Calculated properties

Hf2Ti2N4SO in Amm2 was studied in HISS+SOC (remark: doubtful: the cell and its end members may not have kept one structure), where its ΔE_mix vs. I4mm HfTiN2O and I4mm HfTiN2S equals 73.99 meV per atom.